IGZO (InGaZnO<sub>4</sub>) (No. 10), platinum in an interstitial position, with its cations ordered, in the lowest form on its migration path | DFT (PBEsol) (remark: a rival form or path lies close; not checked against measurements) | V<sub>rel</sub> (q = +2, E<sub>F</sub> = VBM) 24.8 Å³ | relaxation volume ΔV<sub>rel</sub> of the +2 charge state, Fermi energy at the conduction band edge 31.5 Å³
a free-standing (100) film of 8 cation layers cut from anatase (I41/amd) TiO2, 2×1 cell, with 4 × (O replaced by 2 F) on each face per 72 Å² cell | r2SCAN on r2SCAN+rVV10 geometries (remark: not checked against measurements; these methods wrongly put other TiO2 phases below rutile) | energy relative to the bulk rutile (P42/mnm) phase and free HF and H2O at 0 K -216.7 meV per cation | energy of the parent bulk crystal relative to bulk rutile (P42/mnm) -42.5 meV per cation
α-quartz silica (No. 154), defect pair of a boron dopant on a silicon site and an oxygen vacancy, charge 0, spin 1/2, about C1 symmetry, nucleus: B with 3 O at 1.36 to 1.37 Å, part of the defect, 3.6 Å from the atom with the most spin | hybrid DFT (HSE06) (remark: in a test radical the isotropic part was over 25% off the all-electron value) | isotropic ¹¹B hyperfine coupling constant -0.70 MHz | A<sub>dip</sub>(¹¹B) (A∥ = A<sub>iso</sub> + 2A_dip) 0.86 MHz
BN on Al-terminated γ-TiAl(110) | rev-vdW-DF2 (remark: this method missed its lab check) | formation energy (gas-phase references: BH<sub>3</sub>, NH<sub>3</sub>, H<sub>2</sub>) -1.50 eV